First-principles data

Au2CuAg2Sn [R3m] was studied in PET-MAD-S 1.6 (machine-learned potential) (remark: without LO-TO splitting), where its highest phonon wavenumber at q = 0 (without LO–TO splitting) equals 172 cm^-1.